First-principles data

formula, space group, theory, DOS(EF) (with SOC) [per eV per atom], E_coh (SOC) [eV per atom]
W2NiB2, P4/mbm, DFT (r2SCAN), 0.35, 6.78